Simulation summary

clean (110) surface of tungsten, C atom (bonded to 3 H and C; one of 2 alike) of intact adsorbed tricarbonyl(2,3-dimethylbutadiene)ruthenium, coverage = 0.88/nm2 | r2SCAN on r2SCAN+rVV10 geometries (remark: at best metastable, as a reacted form is lower) | net Bader charge of the carbon atom in the ground state: 0.02 e